First-principles data

- wolframite-type zinc tungstate, Ga_W, 1-in-4 replacement: r²SCAN+rVV10 calculated maximum bandgap in the neighbourhood of the Fermi energy 2.235 eV, calculated E_gap (HOMO-LUMO) 0.000 eV
- Sn4Ti5 (space group P63/mcm), neutral Vac_Ti (7-fold site), 36-atom host supercell: HSE06 D(E) averaged from about 0.4 eV below to about 0.4 eV above EF 0.573 states/eV per atom
- Si11C (space group P-4m2), neutral Si vacancy (site 5 of 6), 48-atom cell: r2SCAN mean outward NN displacement Δr around the defect -0.075 Å, greatest distance moved by any host atom 0.080 Å
- B2PSb (space group R3m), Ge_P (site 2 of 2), 1-in-18 replacement: PET-MAD-S 1.6 (machine-learned potential) substitutional energy 1.29 eV
- GeHfPt(10-10) surface (space group P-62m), thickness t = 11.6 Å: r2SCAN vacuum work function 3.85 eV
- CdNa2SSe3Si (space group Cm): HSE06 V/N 23.5 Å3/atom
- Pb4SnSTe4 (space group Cm), (010) surface, 6.9 Å film: LDA (remark: doubtful: it includes the strain energy of another functional's geometry) surface formation energy 0.50 J/m²
- AlFeHfRh (space group F-43m): PBEsol lowest optical phonon frequency at Γ (imaginary shown as negative) 197.1 cm⁻¹
- La2RuAgC (space group P4/mmm): PBEsol D(E) averaged from about 0.4 eV below to about 0.4 eV above EF 0.536 states/eV per atom
- CuI3 (space group P-1), neutral I vacancy (site 1 of 3), 32-atom cell: PBEsol D(E) averaged from about 0.4 eV below to about 0.4 eV above EF 0.561 states/eV per atom
- AuSb2Sn (space group I-42d): HISS calculated Eg 0.00 eV
- Hf2Nb2S3SeTe4 (space group P1): vdW-DF3-opt1 (remark: doubtful: it includes the strain energy of another functional's geometry) HfNbSe2Te2–HfNbS2Te2 mixing energy (Cm endmembers as reference) 4.760 meV/atom
- B8MoU2W (space group Amm2): PBEsol+SOC calculated Eg 0.00 eV
- NiCuAl3 (space group R3m), (11-20) surface, 8.3 Å film: mBEEF vacuum work function 4.43 eV
- Pd2ZnIn2, (100) film, about 10 Å thick (on the ordered crystal's own axes): HISS+SOC calculated Eg 0.00 eV
- thortveitite-type In2Ge2O7 (space group C2/m), Ag substituting for In, 1 in 6: HSE12s calculated maximum bandgap in the neighbourhood of the Fermi energy 1.975 eV, calculated E_gap (HOMO-LUMO) 1.812 eV [experiment: undoped In2Ge2O7 (C2/m): band gap 4.43 eV]